Simulation summary

crystal  symmetry  theory  result
orthorhombic Ti₁₂AlSn₃  #47  DFT (r2SCAN)  number of 5p electrons per tin atom in filled states 3.4; normalized first moment of the occupied Sn 5p projected density of states about EF -3.07 eV
Sc2WC2  C2/c  DFT (r2SCAN)  number of 3d electrons per scandium atom in filled states 1.8; normalized first moment of the occupied Sc 3d projected density of states about EF -2.41 eV; number of 5d electrons per tungsten atom in filled states 4.7; number of 2p electrons per carbon atom in filled states 3.4; normalized first moment of the occupied C 2p projected density of states about EF -3.77 eV
monoclinic Ca₂LaAu₂  #11  DFT (r2SCAN)  number of 5d electrons per lanthanum atom in filled states 2.6; normalized first moment of the occupied La 5d projected density of states about EF -1.87 eV; number of 4f electrons per lanthanum atom in filled states 0.1; normalized first moment of the occupied La 4f projected density of states about EF -2.35 eV; number of 5d electrons per gold atom in filled states 9.7; normalized first moment of the occupied Au 5d projected density of states about EF -4.97 eV
monoclinic Bi(NO₃)₃  #14  r2SCAN+rVV10  number of 2p electrons per oxygen atom in filled states 4.4; band center ε_2p − E_VBM of occupied O states -3.04 eV
monoclinic CsBa₂YCl₈  #10  r2SCAN+rVV10  number of 5p electrons per cesium atom in filled states 6.0; band center ε_5p − E_VBM of occupied Cs states -5.83 eV; number of 5p electrons per barium atom in filled states 6.0; band center ε_5p − E_VBM of occupied Ba states -10.96 eV; number of 4d electrons per yttrium atom in filled states 1.5; number of 3p electrons per chlorine atom in filled states 5.7
orthorhombic Sc₂Rh₅Te  #55  DFT (r2SCAN)  number of 3d electrons per scandium atom in filled states 1.8; normalized first moment of the occupied Sc 3d projected density of states about EF -2.63 eV; number of 4d electrons per rhodium atom in filled states 8.4; normalized first moment of the occupied Rh 4d projected density of states about EF -2.51 eV; number of 5s electrons per tellurium atom in filled states 1.6; normalized first moment of the occupied Te 5s projected density of states about EF -13.50 eV
tetragonal CaSc₄  #139  DFT (r2SCAN)  number of 3d electrons per scandium atom in filled states 1.9; normalized first moment of the occupied Sc 3d projected density of states about EF -0.87 eV
Zr2Co2Sn  Cmmm  DFT (r2SCAN)  number of 4d electrons per zirconium atom in filled states 3.2; normalized first moment of the occupied Zr 4d projected density of states about EF -2.28 eV; number of 3d electrons per cobalt atom in filled states 7.8; normalized first moment of the occupied Co 3d projected density of states about EF -2.27 eV; number of 5s electrons per tin atom in filled states 1.4; normalized first moment of the occupied Sn 5s projected density of states about EF -7.94 eV
monoclinic AcBi₃S₆  #11  r2SCAN+rVV10  number of 6s electrons per bismuth atom in filled states 2.0; band center ε_6s − E_VBM of occupied Bi states -9.83 eV; number of 6p electrons per bismuth atom in filled states 2.1; number of 6d electrons per actinium atom in filled states 1.8; number of 5f electrons per actinium atom in filled states 0.5; band center ε_5f − E_VBM of occupied Ac states -2.88 eV
hexagonal Ti₆IrBi₂  #189  DFT (r2SCAN)  number of 3d electrons per titanium atom in filled states 2.9; normalized first moment of the occupied Ti 3d projected density of states about EF -1.60 eV; number of 5d electrons per iridium atom in filled states 7.9; normalized first moment of the occupied Ir 5d projected density of states about EF -3.68 eV; number of 6s electrons per bismuth atom in filled states 1.6; normalized first moment of the occupied Bi 6s projected density of states about EF -12.02 eV
monoclinic Hf₂TiSe₆  #12  r2SCAN+rVV10  number of 5d electrons per hafnium atom in filled states 2.7; number of 3d electrons per titanium atom in filled states 2.6; band center ε_3d − E_VBM of occupied Ti states -2.93 eV; number of 4p electrons per selenium atom in filled states 4.5; band center ε_4p − E_VBM of occupied Se states -2.80 eV
La9AlSn2  P4/mmm  DFT (r2SCAN)  number of 5d electrons per lanthanum atom in filled states 2.3; normalized first moment of the occupied La 5d projected density of states about EF -1.18 eV; number of 4f electrons per lanthanum atom in filled states 0.1; normalized first moment of the occupied La 4f projected density of states about EF -0.85 eV; number of 3p electrons per aluminum atom in filled states 2.1; normalized first moment of the occupied Al 3p projected density of states about EF -1.12 eV